## Co<sub>3</sub>In<sub>2</sub>O<sub>8</sub> (C2/m)
DFT (PBEsol) results
E<sub>f</sub>: -1.3 eV/atom